Calculated properties

1. Si substituting for Ru at the Σ5 (310)[001] symmetric tilt grain boundary in CsCl-type RuAl, substituting for Ru 1.7 Å from the boundary plane, one solute atom per 0.84 nm²: r2SCAN meta-GGA (remark: not checked against measurements) energy change on moving the solute from a substitutional site in bulk RuAl to the segregation site -0.34 eV
2. Ta substitution for Ru at the coincidence-lattice interface between RuAl(110) and O-terminated α-quartz SiO2(0001), areal solute density 1/1.26 nm⁻², commensurate 10:6 surface cells, θ = 0°, ε(SiO2) = 1.1%, -1%: r2SCAN meta-GGA (remark: not checked against measurements; an idealized interface, with no sites tried inside the SiO2; the partner has distorted; may not be fully relaxed; the host has moments that may be an artifact; the interface was relaxed in a higher electronic state) minimum segregation energy over all sites, relative to a substitutional site in bulk RuAl (negative if bound) -2.50 eV